Calculated properties

CuFePd2 (P4/mmm), [001] axis strained uniaxially by +0.75%; HSE06 (remark: doubtful: the cells may be in different spin or electronic states, so their differences needn't come from the stated change); wavenumber of the lowest-lying optical phonon at the Brillouin zone centre (negative if imaginary) -141.8 cm^-1
Sc4InGeC2 (P-6m2); r2SCAN+SOC; heat of formation -0.76 eV/atom
Ga2LaPdSi (Imm2); PBEsol; heat of formation -0.77 eV/atom
Zr6C5 (C2/m), on the lattice of Ti6C5; LAK; density of states within about 0.4 eV of the Fermi energy 0.202 states/eV per atom
CaCdMg2O4 (Cmmm); r2SCAN (remark: doubtful: two programs disagree under PBEsol); wavenumber of the lowest-lying optical phonon at the Brillouin zone centre (negative if imaginary) 84.12 cm^-1
BiPtTe (Pmn2_1), [001] axis strained uniaxially by +0.8%; r2SCAN; density of states within about 0.2 eV of the Fermi energy 0.511 states/eV per atom; strain energy Es 0.543 meV/atom; stress along the uniaxial loading direction (positive for tension) 0.776 GPa
As3GaIn3N (P3m1); HSE06; density of states within about 0.2 eV of the Fermi energy 0.057 states/eV per atom
CaInMgZn3 (I4/mmm); LDA (remark: doubtful: it includes the strain energy of another functional's geometry); heat of formation -0.11 eV/atom
AgGa2LiTe4 (I-4), [110] axis strained uniaxially by +1.2%; vdW-DF3-opt1; theoretical band gap 0.97 eV
AlGaI6Sn (R3), +1% strain along [1-100], no Poisson relaxation; r2SCAN+D3(BJ) (remark: without LO-TO splitting); highest optical phonon frequency at Γ 374 cm^-1
CsFH2Sr (P4/mmm), +3% (001) biaxial strain; OFR2; V/N 22.9 Å3/atom
SnGe3S2Se6 (Pm); rVV10 (remark: without LO-TO splitting); highest optical phonon frequency at Γ 289 cm^-1